Calculated properties

Within DFT (r2SCAN), Al2Ir2FeMnV2 (space group P-4m2, No. 115) (remark: metallic, and in good metals electrons carry most of the heat) is found to have a bulk over shear modulus of 1.91, a longitudinal sound speed of 6.07 km/s, a transverse sound speed of 3.37 km/s, a mean sound speed of 3.76 km/s, a Debye temperature of 478 K and a minimum lattice thermal conductivity of 1.3 W/(m K).
Within DFT (r2SCAN), Au2YSi (space group Pnma, No. 62) (remark: metallic, and in good metals electrons carry most of the heat) is found to have a bulk over shear modulus of 2.34, a longitudinal sound speed of 4.14 km/s, a transverse sound speed of 2.16 km/s, a mean sound speed of 2.42 km/s, a Debye temperature of 269 K and a minimum lattice thermal conductivity of 0.66 W/(m K).
Within DFT (r2SCAN), Mg3SrBa2 (space group P4/mmm, No. 123) (remark: metallic, and in good metals electrons carry most of the heat) is found to have a bulk over shear modulus of 1.55, a longitudinal sound speed of 3.33 km/s, a transverse sound speed of 1.96 km/s, a mean sound speed of 2.18 km/s, a Debye temperature of 189 K and a minimum lattice thermal conductivity of 0.34 W/(m K).
Within r2SCAN+rVV10, GaY3Te2 (space group Immm, No. 71) (remark: metallic, and in good metals electrons carry most of the heat) is found to have a bulk over shear modulus of 1.72, a longitudinal sound speed of 4.37 km/s, a transverse sound speed of 2.50 km/s, a mean sound speed of 2.78 km/s, a Debye temperature of 273 K and a minimum lattice thermal conductivity of 0.57 W/(m K).
Within r2SCAN+rVV10, B2TeO5 (space group C2/c) is found to have a bulk over shear modulus of 2.19, a longitudinal sound speed of 3.28 km/s, a transverse sound speed of 1.75 km/s, a mean sound speed of 1.95 km/s, a Debye temperature of 247 K and a minimum lattice thermal conductivity of 0.68 W/(m K).
Within r2SCAN+rVV10, PdSrBa2 (space group Immm, No. 71) (remark: metallic, and in good metals electrons carry most of the heat) is found to have a bulk over shear modulus of 1.56, a longitudinal sound speed of 2.51 km/s, a transverse sound speed of 1.47 km/s, a mean sound speed of 1.63 km/s, a Debye temperature of 134 K and a minimum lattice thermal conductivity of 0.23 W/(m K).
Within DFT (r2SCAN), PtNi4Nb (space group F-43m, No. 216) (remark: metallic, and in good metals electrons carry most of the heat) is found to have a bulk over shear modulus of 2.04, a longitudinal sound speed of 5.88 km/s, a transverse sound speed of 3.20 km/s, a mean sound speed of 3.57 km/s, a Debye temperature of 462 K and a minimum lattice thermal conductivity of 1.3 W/(m K).
Within r2SCAN+rVV10, AlK3As2 (space group P-1, No. 2) is found to have a bulk over shear modulus of 2.05, a longitudinal sound speed of 3.51 km/s, a transverse sound speed of 1.91 km/s, a mean sound speed of 2.13 km/s, a Debye temperature of 202 K and a minimum lattice thermal conductivity of 0.41 W/(m K).